Computed values

## Cu3Au3As2 (space group Fmmm)
HSE06 results
remark: doubtful: it includes the strain energy of another functional's geometry
energy relative to the composition-weighted average of Cu3As and Au3As in their Pm-3m forms: -6.509 meV per atom